[LAK on r2SCAN geometries] amorphous In-Zn mixed oxide with a molar In-to-Zn ratio of 1:2, Zn atom (bonded to 5 O; 3.95 Å from the defect) at an O vacancy (charge 0; the missing O was bonded to 3 Zn; nearest metals Zn at 1.5 Å, Zn at 1.7 Å, Zn at 1.7 Å, Zn at 2.9 Å and Zn at 3.2 Å) (remark: such values missed their lab check; a learned potential made the glass; the sign means little, as η is near 1): quadrupole coupling C_Q of ⁶⁷Zn = 12.5 MHz
[RPBE at r2SCAN's lattice] wurtzite aluminum nitride, pair made of a boron atom occupying an aluminum lattice site and a boron atom occupying an aluminum lattice site (BAl–BAl), charge +1, C1 symmetry, local vibrational mode: the highest of 2: harmonic wavenumber = 977 cm-1
[r2SCAN+rVV10] Ta2O5 with an amorphous structure, reaction Ta-O + HCl → Ta-Cl + H-O of one molecule with one Ta-O bond, single site chosen for a low-energy product: bond length 1.92 Å, Ta under attack with 5 O neighbors, departing O with 2 Ta neighbors and a bond angle of 132° (remark: a learned potential made the glass): computed gap of the cell at Γ (before the molecule comes) = 3.70 eV
[r2SCAN+rVV10//rev-vdW-DF2] reaction Cu(hfac)(cod)(g) + 3 Al(CH3)3(g) → CuAl2(s) + Al(hfac)(CH3)2(g) + cod(g) + 7/3 CH3CCH(g) + 35/6 H2(g), cod: 1,5-cyclooctadiene, hfac: hexafluoroacetylacetonate (remark: this method missed its lab check, putting depositions too far uphill): electronic reaction energy = 4.82 eV, reaction free energy with each gas at 1 bar (200 °C) = 0.72 eV, reaction free energy with each gas at 1 bar (300 °C) = 0.06 eV, reaction free energy with each gas at 1 bar (400 °C) = -0.60 eV
[DD-r2SCAN] beta-silicon carbide, pair made of carbon on the silicon site and a nitrogen atom occupying a carbon lattice site (CSi–NC), minimum-energy configuration at every charge state (remark: not checked against measurements): lowest principal value of the elastic dipole (positive if it expands the crystal) (charge 0) = -20.7 eV, middle principal value of the elastic dipole (positive if it expands the crystal) (charge 0) = -20.7 eV, highest principal value of the elastic dipole (positive if it expands the crystal) (charge 0) = 7.8 eV
[r2SCAN meta-GGA] H interstitial in amorphous In-Ti-O (In:Ti = 5:1), charge -1, hydroxyl O bonded to In at 2.26, 2.34 and 2.37 Å, next O at 2.26 Å from H (remark: a learned potential made the glass; this method's wavenumbers just missed their lab check): harmonic O-H stretch wavenumber = 3694 cm-1, O-H bond length = 0.968 Å, Bader charge of H = 0.52 e
[HSE06 hybrid DFT] hexagonal germanium dioxide, sulfur atom occupying an oxygen lattice site (SO), N↑ − N↓ equivalent to 1 μB at q = +1 and 0 μB at q = 0 (remark: the same atoms are lower as another defect; such values missed their lab check): relaxation energy (charge +1, from the geometry of charge 0) = 0.93 eV, Huang Rhys factor (charge +1, from the geometry of charge 0) = 25, effective phonon energy (charge +1, along the +1/0 configuration coordinate) = 29 meV, relaxation energy (charge 0, from the geometry of charge +1) = 1.01 eV, Huang Rhys factor (charge 0, from the geometry of charge +1) = 25, effective phonon energy (charge 0, along the +1/0 configuration coordinate) = 32 meV
[ωB97X-D3(BJ)] Si(OCH3)4 + HI → SiI(OCH3)3 + CH3OH (gas-phase protonolysis): activation entropy at 298 K and 1 bar (from separated reactants, singlet path) = -169.4 J/(mol K), zero-point contribution to the activation enthalpy (from separated reactants, singlet path) = 19.8 kJ/mol
[r2SCAN+rVV10] monoclinic ZrO2(-111) bearing 4.5 bridging OH per nm² (hydroxylated), reaction O-H* + Zr(OtBu)4 → O-Zr(OtBu)3* + tBuOH (first ligand exchange), periodic cell with a 1.33 nm² cross section (remark: charges from the smooth valence density): Bader charge of the reacting H atom at the transition state = 0.65 e, Bader charge of the reacting Zr atom at the transition state = 2.67 e
[r2SCAN with semicore states] amorphous Ga-Zn mixed oxide with a molar Ga-to-Zn ratio of 1:1, O atom (bonded to 1 Ga and 3 Zn at 1.92 to 2.18 Å), undefected host, quenched structure no. 4 (remark: such values missed their lab check; a learned potential made the glass): quadrupole coupling C_Q of ¹⁷O = -2.49 MHz
[PBEsol on r2SCAN geometries] V substituting for Nb in amorphous Ni60Nb40, sample mean, one value per site (remark: not checked against measurements; a learned potential made the glass; only 2 sites gave a value): substitution energy (against bulk V and bulk Nb) = 0.44 eV
[HSE06 hybrid DFT] BN in F-43m, Zn on B's site next to a vacancy of B, in the lowest form on its migration path (remark: the pair may not be bound; not checked against measurements): relaxation volume (charge -4, Fermi level at the valence band top) = 14.5 Å³, relaxation volume (charge -4, Fermi level at the conduction band bottom) = 12.4 Å³
[r2SCAN meta-GGA] La in place of Hf at the (101) twin boundary in m-HfO2, substituting at Hf site lying 3.5 Å from the boundary plane, total charge -1, one solute atom per 0.82 nm² (remark: not checked against measurements; no finite-size charge correction): segregation energy from a substitutional site in bulk HfO2 (negative if bound) = -0.40 eV
[PBE0-D3(BJ)//ωB97X-D3(BJ)] reactant-complex minimum on the gas-phase potential energy surface for the protolysis PtF6 + (CH3)3CNH2 → Pt((CH3)3CNH)F5 + HF, triplet state (remark: not checked against measurements; strong spin-orbit coupling is left out): enthalpy at 298 K relative to the separated reactants = -225.6 kJ/mol
[r2SCAN meta-GGA] single quintuple layer of In2Se2Te in the α-In2Se3 type with Se-In-Te-In-Se atomic sheets from the bottom, relaxed from a polar starting structure with the fourfold-coordinated metal at the bottom and the sixfold-coordinated one on top (remark: not checked against measurements; another form is lower than the polar one): lattice constant = 4.131 Å, thickness between its outer atomic planes = 7.07 Å, height of the middle anion above the metals' mean = 0.420 Å, out-of-plane 2D polarization (positive upward) = -10.11 pC/m, electrostatic potential step (vacuum above minus below) = -1.142 V
[DD-r2SCAN] A-type lanthanum oxide, iron atom occupying a lanthanum lattice site (FeLa), N↑ − N↓ equivalent to 7 μB at q = +2 and 6 μB at q = +1 (remark: one vibration describes it poorly; such values missed their lab check): Huang Rhys factor (charge +2, from the geometry of charge +1) = 52, effective phonon energy (charge +2, along the +2/+1 configuration coordinate) = 16 meV, Huang Rhys factor (charge +1, from the geometry of charge +2) = 57, effective phonon energy (charge +1, along the +2/+1 configuration coordinate) = 20 meV, emission width at 0 K (electron capture at charge +2) = 0.44 eV